Within PBEsol ΔSCF on r²SCAN+rVV10 geometries, a surface Ru atom (bonded to 9 Ru, and to Al of the adsorbate; level with the adsorbate-free surface's top heavy atom; one of 3 alike) beside reacted AlMe3 (split into CH3Al (on Ru) and 2 × CH3 (on Ru)) on clean Ru(0001) (0.99 nm⁻² coverage) (remark: its lab check passed, but had no case like this; other products may be lower) is found to have a Ru 3d5/2 binding energy (referenced to the Fermi level, calibrated to one measured line) of 279.61 eV and a ΔEB(Ru 3d5/2) relative to the substrate line of -0.39 eV.

A surface Ru atom (bonded to 6 Al and 4 Ru, and to Sn of the adsorbate; level with the adsorbate-free surface's top heavy atom) beside intact adsorbed SnCl4 on clean RuAl(110) (1.00 nm⁻² coverage) was studied in r²SCAN ΔSCF on r²SCAN+rVV10 geometries (remark: its lab check passed, but had no case like this; partly dissociated, with a bond stretched by over 18%; its calibration, in a metal, may not carry over; at best metastable, as a reacted form is lower), where its Ru 3d5/2 binding energy (referenced to the Fermi level, calibrated to one measured line) equals 278.75 eV.